Simulation summary

At the DFT-PBEsol level, Cd2OTe [Pnma] shows a bulk modulus of 58 GPa.